First-principles data

Compound & Symmetry & System & Method & κ$_{L}$ (avg., isotopically pure, 200 K, r2SCAN-BTE) [W/mK] & Four-phonon contribution to the total scattering rate of heat-carrying phonons at 200 K (BTE, r2SCAN) [%] & κ-weighted median phonon MFP (r2SCAN, BTE, 200 K) [nm] \\
\hline
Rb3KGa4O8 & P212121 & temperature: 200 & r²SCAN+rVV10 & 1.24 & 21.2 & 28.8 \\